First-principles data

Q: What does DFT (r2SCAN) give for CaNiPt intermetallic (Imma, No. 74)?
A: The states at the Fermi level per eV per atom of its element (Ca 3d) is 0.25, the states at the Fermi level per eV per atom of its element (Ni 3d) is 1.31 and the states at the Fermi level per eV per atom of its element (Pt 5d) is 0.54.